Crystal & System & Theory & Remark & Hirshfeld moment on Re [μ_B] & net magnetic moment (spin) [μ_B] \\
\hline
one Re atom on free-standing graphene with a six-atom hole (one ring) & where it lands & r2SCAN+rVV10 & the spin state depends on the k-mesh & 3.36 & 1 \\